Computed values

an isolated pair of neutral Ni and Br atoms, lowest electronic state found, spin-unrestricted by scalar-relativistic r2SCAN -> N↑ − N↓ at 1.2 Å separation 1, N↑ − N↓ at 1.3 Å separation 1, N↑ − N↓ at 1.4 Å separation 1, N↑ − N↓ at 1.5 Å separation 1, N↑ − N↓ at 1.6 Å separation 1, N↑ − N↓ at 1.8 Å separation 1
two-atom system of uncharged Kr and Sr in free space, lowest unrestricted SCF solution located by scalar-relativistic r2SCAN -> N↑ − N↓ at 3.5 Å separation 0.00, N↑ − N↓ at 3.75 Å separation 0.00, N↑ − N↓ at 4 Å separation 0.00
two-atom system of uncharged Sc and Tl in free space, lowest unrestricted SCF solution located by scalar-relativistic LDA (remark: unlike r2SCAN's) -> N↑ − N↓ at 1.6 Å separation 2
two-atom system of uncharged Cd and Ba in free space, lowest unrestricted SCF solution located by scalar-relativistic Hartree-Fock (remark: unlike r2SCAN's) -> N↑ − N↓ at 0.6 Å separation 2, N↑ − N↓ at 0.7 Å separation 4
an isolated pair of neutral Li and Pd atoms, lowest electronic state found, spin-unrestricted by scalar-relativistic r2SCAN -> N↑ − N↓ at 0.1 Å separation 1, N↑ − N↓ at 0.125 Å separation 1, N↑ − N↓ at 0.15 Å separation 1, N↑ − N↓ at 0.2 Å separation 1, N↑ − N↓ at 0.25 Å separation 1, N↑ − N↓ at 0.3 Å separation 1
an isolated pair of neutral H and Ti atoms, lowest electronic state found, spin-unrestricted by scalar-relativistic r2SCAN (remark: spin-contaminated, so the true ground state's may differ) -> N↑ − N↓ at 0.7 Å separation 1, N↑ − N↓ at 0.8 Å separation 1
an isolated pair of neutral Mn and Nb atoms, lowest electronic state found, spin-unrestricted by scalar-relativistic r2SCAN (remark: spin-contaminated, so the true ground state's may differ) -> N↑ − N↓ at 1.2 Å separation 0.00, N↑ − N↓ at 1.3 Å separation 0.00, N↑ − N↓ at 1.4 Å separation 0.00, N↑ − N↓ at 1.5 Å separation 0.00, N↑ − N↓ at 1.6 Å separation 0.00, N↑ − N↓ at 1.8 Å separation 0.00
an isolated pair of neutral Ru and Os atoms, lowest electronic state found, spin-unrestricted by scalar-relativistic r2SCAN -> N↑ − N↓ at 1.1 Å separation 4, N↑ − N↓ at 1.2 Å separation 2, N↑ − N↓ at 1.3 Å separation 2, N↑ − N↓ at 1.4 Å separation 2, N↑ − N↓ at 1.5 Å separation 2, N↑ − N↓ at 1.6 Å separation 2
Ca–Ca pair (neutral atoms, isolated), lowest unrestricted SCF solution located by scalar-relativistic r2SCAN (remark: spin-contaminated, so the true ground state's may differ) -> N↑ − N↓ at 0.5 Å separation 0.00, N↑ − N↓ at 2.8 Å separation 0.00, N↑ − N↓ at 3 Å separation 0.00, N↑ − N↓ at 3.25 Å separation 0.00
two-atom system of uncharged Ar and Kr in free space, lowest unrestricted SCF solution located by scalar-relativistic r2SCAN -> N↑ − N↓ at 0.2 Å separation 0.00, N↑ − N↓ at 0.25 Å separation 0.00, N↑ − N↓ at 0.3 Å separation 0.00, N↑ − N↓ at 0.35 Å separation 0.00, N↑ − N↓ at 0.4 Å separation 0.00, N↑ − N↓ at 0.45 Å separation 2
two-atom system of uncharged La and Tl in free space, lowest unrestricted SCF solution located by scalar-relativistic CCSD(T) (remark: unlike r2SCAN's) -> N↑ − N↓ at 1 Å separation 2
two-atom system of uncharged K and As in free space, lowest unrestricted SCF solution located by scalar-relativistic r2SCAN -> N↑ − N↓ at 1.8 Å separation 0.00, N↑ − N↓ at 2 Å separation 0.00, N↑ − N↓ at 2.2 Å separation 2, N↑ − N↓ at 2.4 Å separation 2, N↑ − N↓ at 2.6 Å separation 2
an isolated pair of neutral B and Tl atoms, lowest electronic state found, spin-unrestricted by scalar-relativistic r2SCAN -> N↑ − N↓ at 1.1 Å separation 2, N↑ − N↓ at 1.2 Å separation 2, N↑ − N↓ at 1.3 Å separation 2, N↑ − N↓ at 1.4 Å separation 2, N↑ − N↓ at 1.5 Å separation 2, N↑ − N↓ at 1.6 Å separation 2
an isolated pair of neutral B and Al atoms, lowest electronic state found, spin-unrestricted by scalar-relativistic ωB97M-V (remark: unlike r2SCAN's) -> N↑ − N↓ at 0.7 Å separation 0.00, N↑ − N↓ at 0.8 Å separation 0.00, N↑ − N↓ at 0.9 Å separation 0.00, N↑ − N↓ at 1 Å separation 0.00
two-atom system of uncharged S and Ag in free space, lowest unrestricted SCF solution located by scalar-relativistic r2SCAN -> N↑ − N↓ at 0.6 Å separation 1, N↑ − N↓ at 0.7 Å separation 1, N↑ − N↓ at 0.8 Å separation 1, N↑ − N↓ at 0.9 Å separation 1, N↑ − N↓ at 1 Å separation 1, N↑ − N↓ at 1.1 Å separation 1
two-atom system of uncharged N and V in free space, lowest unrestricted SCF solution located by scalar-relativistic r2SCAN -> N↑ − N↓ at 0.1 Å separation 0.00, N↑ − N↓ at 0.125 Å separation 0.00, N↑ − N↓ at 0.15 Å separation 0.00, N↑ − N↓ at 0.2 Å separation 0.00, N↑ − N↓ at 0.25 Å separation 0.00, N↑ − N↓ at 0.3 Å separation 0.00
two-atom system of uncharged Br and Hf in free space, lowest unrestricted SCF solution located by scalar-relativistic LDA (remark: unlike r2SCAN's) -> N↑ − N↓ at 1.3 Å separation 1
an isolated pair of neutral Cr and Br atoms, lowest electronic state found, spin-unrestricted by scalar-relativistic MP2 (remark: unlike r2SCAN's) -> N↑ − N↓ at 1.2 Å separation 1, N↑ − N↓ at 1.3 Å separation 3, N↑ − N↓ at 1.4 Å separation 3
two-atom system of uncharged Br and Sn in free space, lowest unrestricted SCF solution located by scalar-relativistic r2SCAN -> N↑ − N↓ at 0.3 Å separation 3, N↑ − N↓ at 0.35 Å separation 1, N↑ − N↓ at 0.4 Å separation 1, N↑ − N↓ at 0.5 Å separation 3, N↑ − N↓ at 0.6 Å separation 1, N↑ − N↓ at 0.7 Å separation 3
two-atom system of uncharged Zn and Tc in free space, lowest unrestricted SCF solution located by scalar-relativistic Hartree-Fock (remark: unlike r2SCAN's) -> N↑ − N↓ at 2 Å separation 5
two-atom system of uncharged Cd and Cs in free space, lowest unrestricted SCF solution located by scalar-relativistic ωB97M-V (remark: unlike r2SCAN's) -> N↑ − N↓ at 0.5 Å separation 1
two-atom system of uncharged Tc and Bi in free space, lowest unrestricted SCF solution located by scalar-relativistic r2SCAN -> N↑ − N↓ at 1.6 Å separation 2, N↑ − N↓ at 1.8 Å separation 2
two-atom system of uncharged Kr and Tc in free space, lowest unrestricted SCF solution located by scalar-relativistic MP2 (remark: unlike r2SCAN's) -> N↑ − N↓ at 1.3 Å separation 1
two-atom system of uncharged V and Kr in free space, lowest unrestricted SCF solution located by scalar-relativistic r2SCAN -> N↑ − N↓ at 2 Å separation 5, N↑ − N↓ at 2.2 Å separation 5, N↑ − N↓ at 2.4 Å separation 5, N↑ − N↓ at 2.6 Å separation 5, N↑ − N↓ at 2.8 Å separation 5, N↑ − N↓ at 3 Å separation 5